Within r2SCAN+SOC, tetragonal La₄Y₄Sc(001) [I4/mmm] (7.6 Å film) is found to have a work function φ of 2.8 eV.
hexagonal Y₃AuAl₃Si₂ [P6̄2m] was studied in DFT-PBEsol, where its formation energy from the elements equals -0.8 eV atom⁻¹.